formula & system & method & remark & result \\
\hline
α-cristobalite SiO2(101) with 4.9 single silanols per nm² & reaction O-Ni(C5H5)* + H2 → O-NiH* + CpH (co-reactant's ligand exchange; following O-H* + NiCp2 → O-Ni(C5H5)* + CpH; the grafted Ni is bonded to one O of the surface), 1.63 nm² cell & transition-state theory on RPBE//r2SCAN+rVV10 & r2SCAN+rVV10 missed its lab check on barriers; a spin crossing wasn't calculated; the products lie above the transition state & log10 of the rate of crossing the barrier in s⁻¹ (from the gas at 1 Torr, per free site, 100 °C) -10.8; log10 of the rate of crossing the barrier in s⁻¹ (from the gas at 1 Torr, per free site, 200 °C) -7.9; log10 of the rate of crossing the barrier in s⁻¹ (from the gas at 1 Torr, per free site, 300 °C) -6.0; log10 of the rate of crossing the barrier in s⁻¹ (from the gas at 1 Torr, per free site, 400 °C) -4.7 \\
Ge(100)-(2×1):H, one H per surface dimer atom & reaction Ge-H* + SiH2Cl2 → Ge-Cl* + SiH3Cl (ligand's swap with surface hydrogen), 1.28 nm² surface cell & transition-state theory on HSE06-D3(BJ)//r2SCAN+rVV10 & not checked against measurements & log10 of the rate of crossing the barrier in s⁻¹ (from the gas at 1 Torr, per free site, 100 °C) -11.3; log10 of the rate of crossing the barrier in s⁻¹ (from the gas at 1 Torr, per free site, 200 °C) -8.6; log10 of the rate of crossing the barrier in s⁻¹ (from the gas at 1 Torr, per free site, 300 °C) -6.7; log10 of the rate of crossing the barrier in s⁻¹ (from the gas at 1 Torr, per free site, 400 °C) -5.4; log10 of the rate constant of crossing the barrier in s⁻¹ (from the adsorbed state, 100 °C) -5.5; log10 of the rate constant of crossing the barrier in s⁻¹ (from the adsorbed state, 200 °C) -1.7 \\
β-Si3N4(0001) with 6.0 F and 6.0 NH per nm² & etch step (*N)SiF3 + CH3F(g) → *N(CH3) + SiF4(g) (CH3F breaking the last Si-N back bond; once the site has reacted with 2 HF), 1.50 nm² cell & transition-state theory on HSE06-D3(BJ)//r2SCAN+rVV10 with a ωB97M-V cluster correction & r2SCAN+rVV10 missed its lab check on barriers & log10 of the rate of crossing the barrier in s⁻¹ (from the gas at 1 Torr, per free site, 25 °C) -50.2; log10 of the rate of crossing the barrier in s⁻¹ (from the gas at 1 Torr, per free site, 250 °C) -28.1; log10 of the rate of crossing the barrier in s⁻¹ (from the gas at 1 Torr, per free site, 600 °C) -16.1; log10 of the rate constant of crossing the barrier in s⁻¹ (from the adsorbed state, 25 °C) -45.5; log10 of the rate constant of crossing the barrier in s⁻¹ (from the adsorbed state, 250 °C) -21.3; log10 of the rate constant of crossing the barrier in s⁻¹ (from the adsorbed state, 600 °C) -8.3 \\